Calculations on the (112) surface plane of B4 Ta1 W3 (Cm) with r2SCAN yield a r2SCAN E_ads(NH₃, molecular) of -1.44 eV.

Calculations on Ga2 S3 (Cmc2₁) with r2SCAN+rVV10 yield a magnetization M of 0.00 Bohr magnetons per atom.

With r2SCAN, we obtain for the (111) surface plane of Ce1 Co1 Sn2 (P2₁/m) (remark: on (111), N next to Ce, H to Ce and Co) a r2SCAN NH₃(g) dissociative chemisorption barrier of 0.28 eV, a r2SCAN activation energy for dissociation of adsorbed NH₃ of 1.26 eV and a NH₃ dissociation TS energy (r2SCAN) of 0.28 eV.

With r2SCAN, we obtain for Co3 Sb1 (Cmcm) a density of 8.77 g/cm3, a signed distance to the hull of all other phases (positive above) of 132 meV/atom, an E_coh per atom of 4.10 eV atom⁻¹ and a density of states at the Fermi level of 0.75 per eV per atom.

With r2SCAN, we obtain for O6 Rh3 Sr1 (C2/m) an area-weighted mean surface energy from the Wulff construction of 0.87 J m⁻², a proportion of the equilibrium particle surface occupied by the dominant facet type of 59 % and a flatness of the Wulff polyhedron of 2.73.

With r2SCAN+rVV10, we obtain for the (101) surface plane of Cu1 Mg2 Rh1 Sb2 (I-42d) a surface energy γ of 1.27 J m⁻².

Calculations on Na8OS3 (I4/mmm) with TDDFT on the F centre (PBE0, in an embedded cluster) yield a mean F-center absorption energy (TDDFT) of 2.62 eV, a lowest F-center absorption energy (TDDFT) of 2.34 eV and a F-center band splitting (TDDFT) of 0.84 eV.

Calculations on C2 Sc3 Ti1 (P-4m2) with r2SCAN yield a max. atomic moment of 0.23 μB, a net magnetization of 0.00 T, a magnitude of the spin polarisation of the Fermi-level density of states of 0.00 % and an energy of the lowest non-ferromagnetic order relative to the ferromagnetic state of -9 meV per magnetic atom.

With r2SCAN, we obtain for Co3 In6 Te1 (I4/mmm) a max. atomic moment of 1.25 μB, a net magnetization of 0.00 T, a magnitude of the spin polarisation of the Fermi-level density of states of 0.00 % and an energy of the lowest non-ferromagnetic order relative to the ferromagnetic state of -41 meV per magnetic atom.

With r2SCAN, we obtain for B2 C3 Ti5 (Cmmm) a V/N of 10.5 Å³/atom.

With r2SCAN+D4, we obtain for Hg1 Mo2 O7 (Cmc2₁) a formation energy of -1.67 eV atom⁻¹.

Calculations on Co2Ga4O9 (C2/m) with r2SCAN+U yield a K_0 of 191 GPa.

Calculations on the (10-12) surface plane of Co3 Ga1 Ta2 (P6₃/mmc) with RPBE (remark: on (10−12), next to Co and Ta) yield an activation barrier E_a for dissociating gaseous N₂ on the surface, calculated with the RPBE functional of 0.35 eV, a RPBE activation energy for N₂* dissociation of 1.02 eV and a final-state energy E_FS for N₂ dissociation (adjacent fragments, RPBE) of -1.73 eV.

Calculations on Li2 O9 Si4 (C2/c) with r2SCAN yield a degree of elongation of the equilibrium particle shape of 1.11, a flatness of the Wulff polyhedron of 3.15, a proportion of the equilibrium particle surface occupied by the dominant facet type of 63 %, an area-weighted mean surface energy from the Wulff construction of 0.79 J m⁻² and an E_f of a 5 nm nanoparticle of -2.798 eV atom⁻¹.

With revTPSS, we obtain for Al8 Au3 Ga1 (Pm-3m) a density of 6.71 g/cm3 and a density of states at the Fermi level of 0.26 per eV per atom.

Calculations on the (110) surface plane of Cs2 Hg1 In1 K1 S3 Te1 (P2₁/c) with r2SCAN yield a surface energy γ of 0.17 J m⁻².